Calculated properties

orthorhombic trinickel diborate (Pnnm), structure from r2SCAN with a Hubbard U correction; r2SCAN+U with independent particles and r2SCAN+U's gap; electronic part of the relative permittivity (ε_el): 3.75